First-principles data

Si(100)-(2×1), with one F on each dimer atom, etch step (*Si)SiF3 → *SiF + SiF2(g) (SiF2 leaving; once the site has reacted with 2 F2; Ge in place of one of the site's Si neighbours), 1.18 nm² cell; HSE06-D3(BJ)//r2SCAN+rVV10 (remark: r2SCAN+rVV10 missed its lab check on barriers); activation barrier 2.29 eV; reverse barrier (from an intermediate) 0.09 eV; overall barrier (largest rise from any state to a later one, desorption included) 2.59 eV
amorphous SiO2 with 4.1 OH per nm², reaction O-H* + CoCp2 → O-Co(C5H5)* + CpH (CoCp2 = bis(cyclopentadienyl)cobalt), 1.45 nm² cell; rev-vdW-DF2//r2SCAN+rVV10 (remark: r2SCAN+rVV10 missed its lab check on barriers; a spin crossing wasn't calculated; one patch of a glass that a learned potential made; other bonds change too; the slab has a lower form); activation barrier (from the adsorbed state) 0.77 eV; transition-state energy (relative to the separated reactants) -0.05 eV
H-terminated Si(001)-(2×1) except at the reaction site, reaction SiH3* + H* → SiH2* + H2(g) (elimination from an adsorbed fragment; the group's H leaves with the other site's H) at the two atoms of one dimer (Ge-SiH3 and Ge-H), 2.36 nm² surface cell; r2SCAN+rVV10 (remark: not checked against measurements; a spin crossing wasn't calculated); activation barrier 2.43 eV; overall barrier (largest rise from any state to a later one, desorption included) 2.43 eV
bare W(110), reaction Ru(EtCp)(dmpd) → C14H19Ru* + H* (by C-H scission; Ru(EtCp)(dmpd) = (2,4-dimethylpentadienyl)(ethylcyclopentadienyl)ruthenium), 1.13 nm² cell; RPBE//r2SCAN+rVV10 (remark: r2SCAN+rVV10 missed its lab check on barriers; crowded by its periodic images; from a constrained structure, not a true saddle; the adsorbed molecule has a nearly broken bond); activation barrier (from the adsorbed state) 1.77 eV